Calculated properties

* Cs2Mg2Te3 (001) [C2/m, no. 12]: the study of adsorption in HSE06 (starting from r²SCAN+rVV10's structures) energy of adsorption of CO from the Heyd–Scuseria–Ernzerhof (HSE06) functional -0.09 eV
* Li3NdP2 (01-11) [P-3m1, no. 164], slab: large: the study of adsorption in HSE06 (starting from r²SCAN's structures) energy of adsorption of CO from the Heyd–Scuseria–Ernzerhof (HSE06) functional -0.30 eV